Computed values

Calculations on CsTi2Cl7 [P21/m] with r2SCAN+rVV10 yield a heat of formation of -2.12 eV per atom.
Calculations on Li7N2Br [R3m] with r2SCAN+rVV10 yield a heat of formation of -0.67 eV per atom.
Calculations on CsTcH8 [P2/m] with r²SCAN yield a heat of formation of -0.11 eV per atom.
Calculations on Na5Au(CO3)3 [P-1] with r²SCAN yield a decomposition energy ΔEd (compound minus competing phases) of 40 meV/atom.
With r2SCAN+rVV10, we obtain for NaSbBr6 [R3] a magnetic moment per atom of 0.00 Bohr magnetons per atom.
Calculations on BaSrPdH4 [Pnma] with r²SCAN yield a computed lowest direct bandgap of 1.93 eV.
Calculations on La2Ni2O5 [C2/c] with r²SCAN yield a volumetric mass density of 6.96 g cm⁻³, a decomposition energy ΔEd (compound minus competing phases) of 28 meV/atom and an energy of cohesion of 6.03 eV per atom.
With PBE, we obtain for orthorhombic terbium cobaltite (remark: 4f levels left out) a computed E_gap of 0.32 eV.
With r2SCAN+U, we obtain for Li3CrF6 [P-31m] (remark: the magnetic order is undecided) a largest local moment of 2.37 μ_B, a saturation magnetic polarisation Js of 0.31 T and an energy of the lowest non-ferromagnetic order relative to the ferromagnetic state of 0.0 meV per magnetic atom.
With r²SCAN, we obtain for Li3CaMnN3 [R-3] an atomic volume of 10.8 A^3/atom.
Calculations on TaW [Pm-3m] with r²SCAN yield a volumetric mass density of 18.00 g cm⁻³, a decomposition energy ΔEd (compound minus competing phases) of 7 meV/atom and a DOS at EF of 0.77 per eV per atom.
With r²SCAN, we obtain for NaLiCr2F6 [Pc] a volumetric mass density of 3.34 g cm⁻³ and an energy of cohesion of 4.30 eV per atom.
Experiment gives SnS (Pnma) a cohesive energy of 682 kJ/mol, or 3.53 eV per atom (heats of formation). Experiment gives SnS (herzenbergite, Pnma) a density of 5.22 g/cm³. With r2SCAN+rVV10, we obtain for tin monosulfide [R-3m] a volumetric mass density of 4.78 g cm⁻³, a decomposition energy ΔEd (compound minus competing phases) of 102 meV/atom and an energy of cohesion of 3.69 eV per atom.
Calculations on BiNbO3Se [P2_1/m] with PBE yield an atomic volume of 20.1 A^3/atom.
With GW (G₀W₀@r2SCAN), we obtain for Tl2PtF6 [P-3m1] (start: r²SCAN) a computed E_gap of 5.23 eV.
Calculations on CaCO3 [P3221] (gap: HSE06, wavelength: 589, thickness: 500) with r2SCAN with independent particles and HSE06's gap, where absorption reaches 1 per μm (remark: by direct transitions alone, 0.05 eV above the indirect gap) yield a photon energy at α = 1 × 10⁴ cm⁻¹ of 7.41 eV.